r2SCAN+U predicts that FeZnBiLaO6 [Pc] has a ΔE_f of -1.99 eV atom⁻¹. DFT-r2SCAN gives Y6Si2Bi [Immm] a ΔE_f of -0.66 eV atom⁻¹. DFT-r2SCAN gives AuCm3O6 [P-1] a ΔE_f of -2.75 eV atom⁻¹. r2SCAN+U predicts that VLiCs2F6 [C2/m] has a ΔE_f of -3.19 eV atom⁻¹. DFT-r2SCAN gives Ta3GeB [Cmcm] a ΔE_f of -0.55 eV atom⁻¹. r2SCAN+rVV10 predicts that CdCsAsS3 [P21/c] has a ΔE_f of -0.82 eV atom⁻¹. DFT-r2SCAN gives Ga2IrTi [Cmcm] a ΔE_f of -0.57 eV atom⁻¹. DFT-r2SCAN predicts that zirconium oxydifluoride (ZrOF2) [Pnna] has a ΔE_f of -3.81 eV atom⁻¹. DFT-r2SCAN gives SrAg4Au [F-43m] a ΔE_f of -0.22 eV atom⁻¹. DFT-r2SCAN predicts that Th2CmO6 [P-3m1] has a ΔE_f of -3.79 eV atom⁻¹. r2SCAN+rVV10 predicts that Ba6PI3Br2 [C2/m] has a ΔE_f of -1.73 eV atom⁻¹. r2SCAN+rVV10 gives InPb2Tl2Br7 [Imm2] a ΔE_f of -0.88 eV atom⁻¹. DFT-r2SCAN predicts that AuPd6Ni2 [C2/m] has a ΔE_f of -0.03 eV atom⁻¹. r2SCAN+rVV10 predicts that PuRb5O4 [P-1] has a ΔE_f of -1.82 eV atom⁻¹. DFT-r2SCAN gives CuRhSr2 [Amm2] a ΔE_f of -0.18 eV atom⁻¹. DFT-r2SCAN predicts that ZnPt3Y2Si4 [P-4m2] has a ΔE_f of -1.04 eV atom⁻¹. DFT-r2SCAN gives Fe2La3Si4 [C2/m] a ΔE_f of -0.57 eV atom⁻¹. DFT-r2SCAN predicts that NiLi2H6 [Fm-3m] has a ΔE_f of -0.26 eV atom⁻¹. DFT-r2SCAN gives Ca2Pd6Ge [P-3m1] a ΔE_f of -0.65 eV atom⁻¹. DFT-r2SCAN predicts that Ba5Sr5In2 [C2/m] has a ΔE_f of -0.17 eV atom⁻¹. DFT-r2SCAN gives GaPtRhHf [I-4m2] a ΔE_f of -0.97 eV atom⁻¹. DFT-r2SCAN gives KCsSb2O4 [C2] a ΔE_f of -1.62 eV atom⁻¹. r2SCAN+rVV10 gives ThRbS2F [P21/m] a ΔE_f of -2.61 eV atom⁻¹. DFT-r2SCAN predicts that In4Ge [C2/m] has a ΔE_f of 0.11 eV atom⁻¹.